Computed values

Formula	System	Method	Remark	Result
SiClN(C(CH3)(NCH(CH3)2))(CH(CH3)2) adsorbed on Ni/Si-terminated NiSi(111)	-	rev-vdW-DF2	this method missed its lab check; the surface itself rearranges	ΔEf (references: CH₄(g), NH₃(g), SiH₄(g), HCl(g), H₂(g)) 3.44 eV
second intermediate in the aqueous cleavage of the Si-H bond of Si(OH)2F-H by F⁻	3 further explicit waters, etchant at 1 mol/L, associative path; at this point: with the bond broken and a new group on the center	B3LYP-D4/C-PCM	-	silicon–hydrogen separation along the bond to the leaving group 4.405 Å